Q: What does r2SCAN+rVV10 give for CsK2Au3As2 (space group #166)?
A: The D_calc is 7.04 g/cm^3 and the crystal binding energy relative to isolated atoms is 3.10 eV atom⁻¹.

Q: What does DFT-r2SCAN give for cubic double perovskite Pb2CdWO6?
A: The D_calc is 9.52 g/cm^3, the energy relative to the most stable decomposition products is 93 meV atom⁻¹ and the crystal binding energy relative to isolated atoms is 4.83 eV atom⁻¹.